Calculated properties

reaction IrCp(CO)2* → IrCp(CO)* + CO* on Ir(111) by harmonic transition-state theory on optB88-vdW//rev-vdW-DF2 (remark: the same calculation in rev-vdW-DF2 missed its lab check on barriers) → log10(k_1/s⁻¹), forward step, T = 200 °C 10.1, log10(k_1/s⁻¹), forward step, T = 300 °C 10.7, log10(k_1/s⁻¹), forward step, T = 400 °C 11.1, lg(k_rev/s⁻¹) at 300 °C, site-normalised, unit coverages 6.0, log₁₀ of the surface reaction probability per collision from the gas phase at 300 °C 0.0
CCCCC(ads) → CCC(ads) + C2(ads) on Si-terminated t-MoSi2(112) by harmonic transition-state theory on optB88-vdW//rev-vdW-DF2 (remark: the same calculation in rev-vdW-DF2 missed its lab check on barriers; the surface itself rearranges) → log10(k_1/s⁻¹), forward step, T = 200 °C -6.9, log10(k_1/s⁻¹), forward step, T = 300 °C -3.3, log10(k_1/s⁻¹), forward step, T = 400 °C -0.8, lg(k_rev/s⁻¹) at 300 °C, site-normalised, unit coverages 1.7
reaction OH* → H* + O* on Mo/N-terminated β-Mo2N(001) by harmonic transition-state theory on optB88-vdW//rev-vdW-DF2 (remark: the same calculation in rev-vdW-DF2 missed its lab check on barriers) → log10(k_1/s⁻¹), forward step, T = 200 °C 6.2, log10(k_1/s⁻¹), forward step, T = 300 °C 7.5, log10(k_1/s⁻¹), forward step, T = 400 °C 8.3, lg(k_rev/s⁻¹) at 300 °C, site-normalised, unit coverages 3.1
the reaction cyclo[CCHCH(O)CHCH]* + O* → cyclo[CCCH(O)CHCH]* + OH* on Mo(321) by harmonic transition-state theory on optB88-vdW//rev-vdW-DF2 (remark: the same calculation in rev-vdW-DF2 missed its lab check on barriers) → log10 of the forward rate constant in s⁻¹ at 200 °C, per site at unit coverages -2.5, log10 of the forward rate constant in s⁻¹ at 300 °C, per site at unit coverages 0.3, log10 of the forward rate constant in s⁻¹ at 400 °C, per site at unit coverages 2.3, lg(k_rev/s⁻¹) at 300 °C, site-normalised, unit coverages -0.3
the reaction CH2C(CH)OH* → CH2C(CH)O* + H* on Ru(10-15) by harmonic transition-state theory on RPBE//rev-vdW-DF2 → log10(k_1/s⁻¹), forward step, T = 200 °C 9.9, log10(k_1/s⁻¹), forward step, T = 300 °C 10.4, log10(k_1/s⁻¹), forward step, T = 400 °C 10.8, lg(k_rev/s⁻¹) at 300 °C, site-normalised, unit coverages 1.8
RhHCl2* + H* → RhCl2* + H2* step on the (111) surface of Rh by harmonic transition-state theory on rev-vdW-DF2 (remark: this method missed its lab check on barriers; only an estimate, as no saddle converged) → log10 of the forward rate constant in s⁻¹ at 200 °C, per site at unit coverages 7.5, log10 of the forward rate constant in s⁻¹ at 300 °C, per site at unit coverages 8.6, log10 of the forward rate constant in s⁻¹ at 400 °C, per site at unit coverages 9.3, lg(k_rev/s⁻¹) at 300 °C, site-normalised, unit coverages 12.1
elementary step *AlH(acac) → *AlH + *acac on the Al/Ir termination of IrAl(110), acac: acetylacetonate by harmonic transition-state theory on RPBE//rev-vdW-DF2 (remark: a bond is so stretched that an adsorbate may be little more than its pieces; the saddle has no imaginary mode on a rigid slab; the surface itself rearranges; the barrier may be far too high, as the path may not begin at the reactant's lowest pose) → log10(k_1/s⁻¹), forward step, T = 200 °C -21.7, log10(k_1/s⁻¹), forward step, T = 300 °C -16.2, log10(k_1/s⁻¹), forward step, T = 400 °C -12.3
splitting of Si3H8* into SiH3SiH2* and SiH3* on the silicon-terminated (021) face of ZrSi2 (c the shortest axis, b the longest) by harmonic transition-state theory on optB88-vdW//rev-vdW-DF2 (remark: the same calculation in rev-vdW-DF2 missed its lab check on barriers; a pose with a barely broken bond is lower; the saddle is mainly another motion than the bond's breaking) → log10(k_1/s⁻¹), forward step, T = 200 °C 10.3, log10(k_1/s⁻¹), forward step, T = 300 °C 10.6, log10(k_1/s⁻¹), forward step, T = 400 °C 10.8
elementary step CH3C(CH)CH2* + * → CH3C(CH)CH* + H* on W(110) by harmonic transition-state theory on rev-vdW-DF2 (remark: this method missed its lab check on barriers) → log10(k_1/s⁻¹), forward step, T = 200 °C 11.3, log10(k_1/s⁻¹), forward step, T = 300 °C 11.7, log10(k_1/s⁻¹), forward step, T = 400 °C 12.0, lg(k_rev/s⁻¹) at 300 °C, site-normalised, unit coverages 5.8
the reaction SiH3F* → SiH2F* + H* on Si-terminated C54-TiSi2(111) by harmonic transition-state theory on optB88-vdW//rev-vdW-DF2 (remark: the same calculation in rev-vdW-DF2 missed its lab check on barriers; DFT didn't follow the whole path; the saddle is mainly another motion than the bond's breaking) → log10(k_1/s⁻¹), forward step, T = 200 °C 10.5, log10(k_1/s⁻¹), forward step, T = 300 °C 10.9, log10(k_1/s⁻¹), forward step, T = 400 °C 11.2, lg(k_rev/s⁻¹) at 300 °C, site-normalised, unit coverages 9.4, log₁₀ of the surface reaction probability per collision from the gas phase at 300 °C -1.6
the reaction BBB* → B2* + B* on Al/Rh-terminated RhAl(110) by harmonic transition-state theory on rev-vdW-DF2 (remark: this method missed its lab check on barriers; the barrier may be too low, as DFT didn't follow the whole path) → log10(k_1/s⁻¹), forward step, T = 200 °C 0.4, log10(k_1/s⁻¹), forward step, T = 300 °C 2.6, log10(k_1/s⁻¹), forward step, T = 400 °C 4.1, lg(k_rev/s⁻¹) at 300 °C, site-normalised, unit coverages 7.2
Al(CH3)F(a) → Al(CH3)(a) + F(a) on NiAl(110)-Al/Ni by harmonic transition-state theory on optB88-vdW//rev-vdW-DF2 (remark: the same calculation in rev-vdW-DF2 missed its lab check on barriers) → log10(k_1/s⁻¹), forward step, T = 200 °C 5.6, log10(k_1/s⁻¹), forward step, T = 300 °C 7.1, log10(k_1/s⁻¹), forward step, T = 400 °C 8.0, lg(k_rev/s⁻¹) at 300 °C, site-normalised, unit coverages 13.1
the reaction SiF2I* → SiFI* + F* on Si-terminated NiSi2(111) by harmonic transition-state theory on r²SCAN+rVV10//rev-vdW-DF2 (remark: the same calculation in rev-vdW-DF2 missed its lab check on barriers) → log10(k_1/s⁻¹), forward step, T = 200 °C 1.4, log10(k_1/s⁻¹), forward step, T = 300 °C 3.4, log10(k_1/s⁻¹), forward step, T = 400 °C 4.7, lg(k_rev/s⁻¹) at 300 °C, site-normalised, unit coverages 5.2
Al–I scission step Al(N(CH3)2)I(a) → Al(N(CH3)2)(a) + I(a) on the γ-TiAl(110) slab with Al termination by harmonic transition-state theory on RPBE//rev-vdW-DF2 (remark: the saddle has no imaginary mode on a rigid slab) → log10(k_1/s⁻¹), forward step, T = 200 °C 3.9, log10(k_1/s⁻¹), forward step, T = 300 °C 5.4, log10(k_1/s⁻¹), forward step, T = 400 °C 6.5, lg(k_rev/s⁻¹) at 300 °C, site-normalised, unit coverages 11.5
reaction W((CH3)3CN)2(N(CH3)2)2* → W(CH3C(CH2)(CH3)N)((CH3)3CN)(N(CH3)2)2* + H* on Si-terminated tetragonal WSi2(112) by harmonic transition-state theory on r²SCAN+rVV10//rev-vdW-DF2 (remark: the same calculation in rev-vdW-DF2 missed its lab check on barriers) → log10(k_1/s⁻¹), forward step, T = 200 °C -2.6, log10(k_1/s⁻¹), forward step, T = 300 °C 0.1, log10(k_1/s⁻¹), forward step, T = 400 °C 2.0, lg(k_rev/s⁻¹) at 300 °C, site-normalised, unit coverages -9.4, log₁₀ of the surface reaction probability per collision from the gas phase at 300 °C 0.0
reaction Cu(hfac)(vtms)* → Cu(vtms)* + hfac* on Al-terminated θ-CuAl2(001) precovered with 5.5 CH3 per nm², 1.83 nm² cell, hfac: hexafluoroacetylacetonate, vtms: vinyltrimethylsilane, SiC5H12 by harmonic transition-state theory on optB88-vdW//rev-vdW-DF2 (remark: the same calculation in rev-vdW-DF2 missed its lab check on clean surfaces' barriers; the surface itself rearranges; the layer rearranges into a higher form than its reference, and a lower one may exist; it may split as it lands; may be too fast, as any rise to the separated fragments isn't counted) → log10(k_1/s⁻¹), forward step, T = 200 °C 10.5, log10(k_1/s⁻¹), forward step, T = 300 °C 11.0, log10(k_1/s⁻¹), forward step, T = 400 °C 11.3